{"formula": "H/Si(111) at a coverage of one H on every top-layer Si atom", "case": "etch step (*Si)Ge(OH)3 + HF(g) → *SiH + GeF(OH)3(g) (HF breaking the last Ge-Si back bond), 1.15 nm² cell", "xc": "transition-state theory on rev-vdW-DF2//r2SCAN+rVV10", "remark": "r2SCAN+rVV10 missed its lab check on barriers", "log10(r/s⁻¹) for barrier crossing per vacant site from the gas at 1 Torr and 25 °C": -20.0, "log10(r/s⁻¹) for barrier crossing per vacant site from the gas at 1 Torr and 250 °C": -10.7, "log10(r/s⁻¹) for barrier crossing per vacant site from the gas at 1 Torr and 600 °C": -5.6, "log₁₀ of the surface reaction rate constant k (s⁻¹) from the adsorbed state at 25 °C": -18.7, "log₁₀ of the surface reaction rate constant k (s⁻¹) from the adsorbed state at 250 °C": -5.6, "log₁₀ of the surface reaction rate constant k (s⁻¹) from the adsorbed state at 600 °C": 1.5}
{"formula": "α-cristobalite SiO2(101) with 4.9 single Si-OH groups per nm²", "case": "reaction O-TaCl4* + NH3 → O-TaCl3(NH2)* + HCl (co-reactant's ligand exchange; following O-H* + TaCl5 → O-TaCl4* + HCl; the grafted Ta is bonded to one O and one OH of the surface), 1.63 nm² cell", "xc": "transition-state theory on rev-vdW-DF2//r2SCAN+rVV10", "remark": "r2SCAN+rVV10 missed its lab check on barriers; the products lie above the transition state", "log10(rate/s⁻¹) per free site from the gas at 1 Torr, 400 °C": 2.1, "log10 k (s⁻¹) for barrier crossing from the adsorbed state, 100 °C": -5.4, "log10 k (s⁻¹) for barrier crossing from the adsorbed state, 200 °C": -1.7, "log10 k (s⁻¹) for barrier crossing from the adsorbed state, 300 °C": 0.7, "log10 k (s⁻¹) for barrier crossing from the adsorbed state, 400 °C": 2.4}